Q: What does HSE06-D3(BJ)//r2SCAN+rVV10 give for the etch step (*Si)SiI3 + HI(g) → *SiH + SiI4(g) (HI breaking the last Si-Si back bond; once the site has reacted with 2 HI) on (111)-oriented silicon in which every top surface atom carries one H atom (1.15 nm² slab model) (remark: r2SCAN+rVV10 missed its lab check on barriers; a lower path may exist; may include the relief of strain in an etched pit; other bonds change too)?
A: The reverse activation barrier with respect to the adsorbed final state is 2.24 eV.

Task: estimate the rev-vdW-DF2//r2SCAN+rVV10 result for the reaction Mg-O-H* + SiMe3(NMe2) → Mg-O-SiMe3* + HNMe2 (next cycle's ligand exchange; following O-H* + MgCp2 → O-Mg(C5H5)* + CpH and then O-Mg(C5H5)* + H2O → O-Mg(OH)* + CpH; the grafted Mg is bonded to two O and one OH of the surface) on α-cristobalite SiO2(101) with a single-silanol density of 4.9 nm⁻² (lateral cell size 1.63 nm²) (remark: r2SCAN+rVV10 missed its lab check on barriers; a higher saddle may lie on the way; other bonds change too; the reference surface relaxed to a lower form; the saddle covers only part of the step; the starting fragment isn't quite the equation's).
Answer: reverse activation barrier Ea,r with respect to the adsorbed products 1.21 eV and effective activation barrier E_eff (maximum height of any state above any preceding state, desorption included) 0.95 eV

Q: What does HSE06-D3(BJ)//r2SCAN+rVV10 with a ωB97M-V cluster correction give for the etch step (*Ge)(*Si)(*SiF)GeF + F(g) → (*Ge)(*Si)GeF2 + *SiF• (F• breaking the Ge-Si dimer bond, from the Ge side) on Si0.5Ge0.5(100)-(2×1) surface, each dimer atom capped by one F (at a site where one Ge atom starts bonded to F at 1.74, Si at 2.40, Si at 2.47, Ge at 2.44 Å, 1.22 nm² cell) (remark: r2SCAN+rVV10 missed its lab check on barriers; a barrierless path may exist; a lower path may exist; any barrier to the etchant's arrival is left out; its electronic state is in doubt; one random arrangement of the alloy; semilocal DFT tends to lower or remove radicals' barriers; the saddle covers only a later part of the step; the saddle covers only part of the step)?
A: The activation barrier in the reverse direction is 0.63 eV.